* amorphous In-Ga oxide (In:Ga = 1:5), O atom (bonded to 3 Ga; 3.24 Å from the defect) at interstitial H (charge +1; as a hydroxyl; nearest metals Ga at 2.4 Å, Ga at 2.6 Å, Ga at 2.7 Å, In at 2.8 Å and In at 2.9 Å): DFT (r2SCAN) (remark: not checked against measurements; a learned potential made the glass; without the cell's charged background, about 0.2 eV higher per unit of positive charge; with the core hole its sign may differ) initial-state contribution to the O 1s binding energy shift from the average over O atoms in the defect-free film -0.39 eV, initial-state chemical shift of the O 1s XPS binding energy from the same atom's defect-free value -0.23 eV
* amorphous In-Zn mixed oxide with a molar In-to-Zn ratio of 1:5, Zn atom (bonded to 4 O; 3.26 Å from the defect) at interstitial H (charge -1; as H on metal; nearest metals Zn at 1.6 Å, In at 1.9 Å, Zn at 2.2 Å, Zn at 3.1 Å and In at 3.2 Å): HSE06 on r2SCAN geometries (remark: such values missed their lab check; a learned potential made the glass; usually not the lowest form at this charge; includes a lasting rearrangement of the glass) ⁶⁷Zn NQCC (C_Q) -20.7 MHz
* reaction Rh(EtCp)(CO)2* + H* → Rh(CO)2* + EtCpH* on Rh(111) precovered with 10.2 H per nm², 1.57 nm² cell, EtCpH: 1-ethylcyclopentadiene: harmonic transition-state theory on RPBE//rev-vdW-DF2 (remark: the barrier may be too high, as the path starts above the reactants' lowest state; may be too fast, as any rise to the separated fragments isn't counted) log10 of the forward reaction rate per site in s⁻¹ at unit coverages and 200 °C -9.3, log10 of the forward reaction rate per site in s⁻¹ at unit coverages and 300 °C -5.3, log10 of the forward reaction rate per site in s⁻¹ at unit coverages and 400 °C -2.4
* AbC/AbC-stacked ZrSSe over ZrSe2 (Se, Zr and S planes from the bottom up), site letters run upward, cations lowercase and anions uppercase, layers constrained to equal in-plane lattice constants: rev-vdW-DF2 with spin-orbit coupling (remark: not checked against measurements; rough, as the gap is nearly or fully closed) valence band maximum at the Γ point with respect to the top-surface vacuum level -5.489 eV, fraction of the VBM state localized on layer 1 from the bottom 98 %, fraction of the VBM state localized on layer 2 from the bottom 2 %, M-valley conduction band edge E_c relative to the vacuum level on the upper side -5.357 eV, proportion of the conduction-band-edge state localised in layer 1 from the bottom 55 %, proportion of the conduction-band-edge state localised in layer 2 from the bottom 45 %
* hexagonal Zr in P6_3/mmc, vacancy-assisted Sn migration, substituting for Zr, as a complex with a vacant Zr site: DFT (r2SCAN) magnetic moment of Sn at the transition state 0 μB, relaxation volume at the saddle point -10.1 Å^3, nearest tin-zirconium distance at the transition state 2.90 Å
* amorphous In-Ga mixed oxide with a molar In-to-Ga ratio of 2:1, mean spectrum of 64 random O atoms, defects: none, broadening: 1 eV, energy calibration: ZnO peak (expt.): LAK with a full core hole on r2SCAN geometries (remark: such values missed their lab check; a learned potential made the glass) O K-edge XANES onset energy at σ = 0.25 Mb 531.82 eV, centroid energy of the O K-edge absorption spectrum between 528 and 548 eV 538.42 eV, oxygen K-edge absorption peak energy (1st of 2 peaks) 533.8 eV, hν at the 2nd of 2 O K-edge absorption maxima 538.3 eV
* V_Ga near the interface of SiO2 on polar GaN surfaces, GaN (0001) Ga-face against SiO2, interface 1, 0.6 Å into GaN, site bonded to 3 N + 1 O: hybrid DFT (HSE06) (remark: one site in one model; a metastable level; includes a wider rearrangement of the stack; the carrier is trapped on other atoms nearby; this method missed its lab check) thermodynamic charge transition level ε(+2/+1) referenced to the GaN valence band maximum 0.69 eV, energy from the +2/+1 defect transition level up to the GaN CBM 2.52 eV, +2/+1 CTL referenced to the VBM of amorphous SiO2 1.73 eV, CTL (+2/+1) depth below the a-SiO2 CBM 5.74 eV, thermodynamic charge transition level ε(+1/0) referenced to the GaN valence band maximum 3.04 eV, energy from the +1/0 defect transition level up to the GaN CBM 0.17 eV
* (0001)-oriented wurtzite-type ZnO between Mo-terminated MoN(0001) electrodes at zero bias, 8 cation planes thick, NiAs-type MoN strained to fit the film, single domain, planes counted from the interface that the polarization points away from: r2SCAN+rVV10 (remark: not checked against measurements; an interface reacted) mean cation Bader charge q_Bader in cation plane 1 0.82 e, mean cation Bader charge q_Bader in cation plane 2 1.24 e, mean cation Bader charge q_Bader in cation plane 3 1.26 e, mean cation Bader charge q_Bader in cation plane 4 1.26 e, mean cation Bader charge q_Bader in cation plane 5 1.26 e, mean cation Bader charge q_Bader in cation plane 6 1.25 e